DFT results

clean c-TaN(100) with a distorted structure, surface Ta atom (bonded to 5 N, and to F of the adsorbate; 0.6 Å below the adsorbate-free surface's top heavy atom; one of 4 alike) beside intact adsorbed MoF6, adsorbed at an areal density of 0.65/nm² / RPBE ΔSCF on r2SCAN+rVV10 geometries (remark: its lab check passed, but had no case like this; the thin slab distorts; the surface is metastable, as it has a lower form; the slab is probably too thin, so it may be 0.4 eV off; its calibration, in a metal, may not carry over; at best metastable, as a reacted form is lower) / Ta 4f7/2 core-electron binding energy (CEBE) from EF on a scale anchored to one measured line 23.97 eV